When the reaction MoCl5 → MoCl4* + Cl* on Ru(0001) with O adatoms occupying 25% of the hcp hollow sites in a (2×2) array (1.01 nm² periodic slab model) is calculated with RPBE//r²SCAN+rVV10 (remark: not checked against measurements), the adsorbed-product state energy with respect to the isolated reactants (with annealing of the surface) is -1.59 eV.
We ran transition-state theory on optB88-vdW//r²SCAN+rVV10 on the reaction SiH(NMe2)3 → SiH(NMe2)2* + NMe2* (SiH(NMe2)3 = tris(dimethylamino)silane) at a full inhibitor layer of butanethiol (bound by BuSH → C4H9S* + ½ H2; 6.1 per nm²) on pristine W(110) (1.48 nm² surface unit cell, gas-phase pressure of 10 Pa) (remark: not checked against measurements; from a constrained structure, not a true saddle; the final products' energy is unknown; with estimated vibrations) and found that its log10 of the net turnover frequency in s⁻¹ at 150 °C, neglecting competing reactions is -115.0, its log10 of the net turnover frequency in s⁻¹ at 250 °C, neglecting competing reactions is -93.8 and its log10 of the net turnover frequency in s⁻¹ at 350 °C, neglecting competing reactions is -79.4.
When the reaction MoF4(μ-O)* + H2 → MoHF3(μ-O)* + HF on Si(100)-(2×1), with one H on each dimer atom, carrying the product of MoOF4 → MoOF4* (with new covalent bonds, with further changes of bonds) (1.18 nm² periodic slab model) is calculated with r²SCAN+rVV10 (remark: other bonds change too; the precursor's own reaction is doubtful), the length of the Mo-H bond created by the reaction, measured in the product is 1.68 Å.
When the reaction MoCl5 → MoCl4* + Cl* at a full inhibitor layer of butanethiol (bound by BuSH → C4H9S* + ½ H2; 5.6 per nm²), less one molecule per cell, on bare Cu(110) (1.08 nm² cell, gas at 10 Pa) is calculated with transition-state theory on optB88-vdW//r²SCAN+rVV10 (remark: not checked against measurements; from a constrained structure, not a true saddle; the adsorbed precursor is ionized, so this holds only at about one per cell; the inhibitors move aside, over an unknown barrier; the top may be a constrained point on the way into the layer; with estimated vibrations), the Arrhenius E_a of the reaction from the adsorbed state at 400 °C is 0.30 eV and the lg(k/s⁻¹) for the reaction starting from the adsorbed state, 400 °C is 9.9.
When H2 adsorbed on Ru(EtCp)(NC4H4)-exposed amorphous Al2O3 (7.2 OH·nm⁻²) carrying O-Ru(EtCp)* from reaction with O-H*, with pyrrole released (1.11 nm² surface unit cell, gas-phase pressure of 10 Pa) is calculated with transition-state theory on rev-vdW-DF2//r²SCAN+rVV10 (remark: not checked against measurements; one patch of a glass that a learned potential made; the precursor's own reaction is doubtful; the reference surface relaxed to a lower form; the slab has a lower form), the common logarithm of the fraction of sites occupied by the intact molecule at equilibrium at 250 °C, disregarding reactions is -9.4.
When the reaction CCTBA → Co2(CO)5(C6H10)* + CO (CCTBA = dicobalt hexacarbonyl tert-butylacetylene) on methylated a-SiO2 representing SiOCH, with surface densities of 2.8 nm⁻² for Si-CH3 and 1.4 nm⁻² for OH (1.45 nm² surface unit cell, gas-phase pressure of 10 Pa) is calculated with transition-state theory on rev-vdW-DF2//r²SCAN+rVV10 (remark: this method missed its lab check on sticking probabilities; from a constrained structure, not a true saddle; one patch of a glass that a learned potential made; the slab may have a lower form; with estimated vibrations), the Arrhenius E_a of the reaction from the adsorbed state at 250 °C is 1.52 eV, the lg(k/s⁻¹) for the reaction starting from the adsorbed state, 250 °C is -3.3 and the decadic logarithm of the reaction probability per incident molecule at 250 °C is -16.5.
We ran transition-state theory on ωB97M-V//r²SCAN+rVV10 on the reaction Ru(tmm)(CO)3 → RuC7H6O3* (in which the surface's O-H bond parts; Ru(tmm)(CO)3 = tricarbonyl(trimethylenemethane)ruthenium) at a full inhibitor layer of aniline (bound by aniline + OH* → C6H6N* + H2O; 3.3 per nm²), less one molecule per cell, on (0001)-oriented hexagonal La2O3 with a hydroxyl-terminated surface carrying 10.0 OH sites per nm² (1.20 nm² surface unit cell, gas-phase pressure of 10 Pa) (remark: not checked against measurements; other bonds change too; the slab has a lower form; the surface has many forms, and lower ones may exist; with estimated vibrations) and found that its log10 k_r (reverse reaction, k_r in s⁻¹) at 250 °C is 5.6.
When the reaction O-[C3H9Si]* + InCp → O-In* + [C3H9Si]C5H5 (InCp = (cyclopentadienyl)indium) at a full inhibitor layer of (dimethylamino)trimethylsilane (bound by SiMe3(NMe2) + H* → SiC3H9* + C2H7N; 2.5 per nm²), less one molecule per cell, on amorphous HfO2 surface with an OH density of 6.7 nm⁻² (1.19 nm² periodic slab model) is calculated with r²SCAN+rVV10 (remark: one patch of a glass that a learned potential made), the q_Bader of the reacting O atom at the transition state is -1.40 e, the q_Bader of the reacting Si atom at the transition state is 2.92 e, the q_Bader of the reacting In atom at the transition state is 0.76 e and the q_Bader of the reacting C atom at the transition state is -0.48 e.
We ran transition-state theory on r²SCAN+rVV10 on Mo(CO)6 adsorbed on a full inhibitor layer of diethyl sulfide (bound by Et2S → C2H5S* + C2H5*; 2.6 per nm²) on pristine Mo(110) (1.54 nm² periodic slab model) (remark: not checked against measurements; with estimated vibrations) and found that its molecular desorption activation energy from the local Arrhenius slope at 250 °C is 0.50 eV, its log10 of the pre-exponential factor for molecular desorption in s⁻¹ at 250 °C is 16.4, its base-10 logarithm of the rate constant for desorption of the intact molecule in s⁻¹ at 150 °C is 10.4, its base-10 logarithm of the rate constant for desorption of the intact molecule in s⁻¹ at 250 °C is 11.6 and its base-10 logarithm of the rate constant for desorption of the intact molecule in s⁻¹ at 350 °C is 12.3.
When the reaction MoCl5 → MoCl4* + Cl* at a full inhibitor layer of acetic acid (bound by AcOH + OH* → C2H3O2* + H2O; 3.4 per nm²), less one molecule per cell, on OH-terminated a-WO3 (4.1 OH/nm²) as a model for tungsten native oxide (1.46 nm² surface unit cell, gas-phase pressure of 10 Pa) is calculated with transition-state theory on r²SCAN+rVV10 (remark: not checked against measurements; a higher saddle may lie on the way; an unconfirmed saddle; one patch of a glass that a learned potential made; with estimated vibrations), the Arrhenius E_a of the reaction from the adsorbed state at 400 °C is 0.56 eV, the log10 of the first-order pre-exponential factor for reaction of the adsorbed species in s⁻¹ at 400 °C is 12.5, the lg(k/s⁻¹) for the reaction starting from the adsorbed state, 400 °C is 8.3, the log10 k_r (reverse reaction, k_r in s⁻¹) at 400 °C is 6.9 and the log10 of forward reaction events per site per second at 400 °C, disregarding the reverse reaction is 2.6.
When the reaction [C4H10O3P]H* + Ru(EtCp)2 → [C4H10O3P]Ru(EtCp)* + EtCpH (Ru(EtCp)2 = bis(ethylcyclopentadienyl)ruthenium) at a full inhibitor layer of butylphosphonic acid (bound by BuPO3H2 + OH* → PC4H10O3* + H2O; 4.5 per nm²), less one molecule per cell, on hydroxylated ZrO2(-111) in the monoclinic phase, with 4.5 bridging OH/nm² (1.33 nm² surface unit cell, gas-phase pressure of 10 Pa) is calculated with transition-state theory on rev-vdW-DF2//r²SCAN+rVV10 (remark: not checked against measurements; the reference layer relaxed to a lower form; with estimated vibrations), the log10 of the first-order rate constant for desorption of the gaseous product in s⁻¹ at 250 °C is 8.4.
When the reaction F* + Hf(OtBu)4 → OtBu* + HfF(OtBu)3 (Hf(OtBu)4 = tetrakis(tert-butoxo)hafnium) on amorphous Si3N4 with 4.3 × 10¹⁴ F/cm² and 4.3 × 10¹⁴ NH/cm² (1.16 nm² periodic slab model) is calculated with HSE06-D3(BJ)//r²SCAN+rVV10 (remark: not checked against measurements; its edge-sharing tetrahedra may be unusually reactive; one patch of a glass that a learned potential made; the slab has a lower form), the reaction energy with the products still adsorbed, referenced to the separated reactants is -1.77 eV, the reaction energy from the separated reactants to the separated products is -0.34 eV and the ΔE_des (gaseous product) is 1.43 eV.